DFT results

## ordered Mg$_{0.5}$Zn$_{0.5}$O (space group #26), C substituting for O, ordered alloy, 2a site coordinated by 2 Mg and 2 Zn at an average distance of 1.98 Å, chemical potentials set to those of the pure elements
rev-vdW-DF2 with HSE06 band edges results
remark: not checked against measurements
formation energy with the Fermi level at midgap: 7.98 eV
energetically most favorable charge state, Fermi level halfway between VBM and CBM: 2 e

## normal spinel MgAl$_{2}$O$_{4}$, Er substituting for Al, each chemical potential set to the energy per atom of the pure element
rev-vdW-DF2 with HSE06 band edges results
remark: the guest's 4f shell is frozen; not checked against measurements
formation energy with the Fermi level at midgap: 1.10 eV
energetically most favorable charge state, Fermi level halfway between VBM and CBM: 0.00 e